Computed values

LuNi2Ge2 (space group I4/mmm), (001) surface, no spin; r²SCAN+rVV10; surface formation energy: 1.74 J/m^2
tetragonal Al2 Ba6 O10 (space group I4/m), (301)-oriented surface; r²SCAN+rVV10; surface formation energy: 0.78 J/m^2
orthorhombic indium(I) bromide (space group Cmcm), (101)-oriented surface; r²SCAN+rVV10; surface formation energy: 0.22 J/m^2
ruarsite (RuAsS) (space group P21/c), (010)-oriented surface; r2SCAN; surface formation energy: 1.30 J/m^2
orthorhombic Cd7 Co1 Cu16 S16 Sn8 Te16 (space group Fmm2), (111)-oriented surface; r²SCAN+rVV10; surface formation energy: 0.50 J/m^2
orthorhombic Ca3 O7 Zr2 (space group Cmcm), (011)-oriented surface; r²SCAN+rVV10 (remark: perhaps lowered by a distortion); surface formation energy: 1.31 J/m^2
hexagonal Ni1 P2 W1 (space group P63/mmc), (10-13)-oriented surface, no spin; r2SCAN; surface formation energy: 1.60 J/m^2
hexagonal Ca1 In2 (space group P63/mmc), (0001)-oriented surface; r²SCAN+rVV10; surface formation energy: 0.94 J/m^2
L21 Cu2TiAl, (331)-oriented surface; r2SCAN; surface formation energy: 2.06 J/m^2
tetragonal La2 N6 Sr1 Ta2 (space group I4/mmm), (105)-oriented surface; r2SCAN; surface formation energy: 1.09 J/m^2
monoclinic As3 Bi4 Te1 (space group Pm), (001)-oriented surface; r²SCAN+rVV10; surface formation energy: 0.35 J/m^2
tetragonal Mo4 Nb2 W3 (space group I4/mmm), (109)-oriented surface; r2SCAN; surface formation energy: 3.10 J/m^2
sillenite-type Bi12GaO20, (301)-oriented surface; r2SCAN; surface formation energy: 0.48 J/m^2
tetragonal Ag2 As1 Cu1 Se4 (space group I-42m), (110)-oriented surface; r²SCAN+rVV10; surface formation energy: 0.35 J/m^2
MgHgSeS (space group R3m), (11-20) surface; r²SCAN+rVV10; surface formation energy: 0.47 J/m^2
tetragonal Ca1 La4 N4 (space group I4/m), (310)-oriented surface; PBEsol; surface formation energy: 0.63 J/m^2
Cd2Si2AsP3 (space group C2), (001) surface; r2SCAN; surface formation energy: 0.85 J/m^2
orthorhombic Co1 Mn1 P1 (space group Pnma), (101)-oriented surface; r2SCAN; surface formation energy: 1.75 J/m^2
monoclinic Cu2 S2 Si1 Te2 Zn1 (space group C2), (110)-oriented surface; r2SCAN; surface formation energy: 0.31 J/m^2
TiTaSe4 (space group P2/m), (001) surface; optB86b-vdW; surface formation energy: 0.22 J/m^2
SmCdGa (space group P-62m), (10-10) surface; r2SCAN; surface formation energy: 1.33 J/m^2
CuGe2P3 (space group Cc), (13-3) surface; r²SCAN+rVV10; surface formation energy: 1.07 J/m^2
hexagonal Hf9 O3 Re4 (space group P63/mmc), (10-10)-oriented surface; r²SCAN+rVV10; surface formation energy: 2.24 J/m^2
Zn3SeS2 (space group Cc), (33-1) surface; r2SCAN; surface formation energy: 0.50 J/m^2